[r²SCAN+D3(BJ)] TaGaO₄ (space group Imm2, orthorhombic) (remark: doubtful: it includes the strain energy of another functional's geometry): relative energy E_rel (reference: Cmmm ordering) = 33.37 meV per atom
[PBEsol+DMFT] Fe5RhPt2 (space group I4/mmm): maximum dynamically screened moment of a d shell in the paramagnetic state = 2.207 Bohr magnetons, largest instantaneous d-shell moment m_inst = 2.591 Bohr magnetons
[r²SCAN] SbAsSe (space group P4/nmm, tetragonal): atomic volume = 23.1 Å³ per atom
[MACE-MPA-0 (machine-learned potential)] Bi₂Ba₃N₇ (space group I4/mmm, tetragonal): E_f = 0.51 eV/atom